DFT results

According to r2SCAN, disilicon dinitride oxide (Cmc21) (sinoite-type, axes ordered c < b < a, [010] uniaxial tension, transverse and shear stresses relaxed) has a minimum Si–N distance at maximum stress among atoms that are neighbors in the unstrained crystal of 1.7 Å, a length of the longest original Si–N bond at the stress maximum of 2.01 Å, a minimum Si–O distance at maximum stress among atoms that are neighbors in the unstrained crystal of 1.62 Å and a length of the longest original Si–O bond at the stress maximum of 1.62 Å.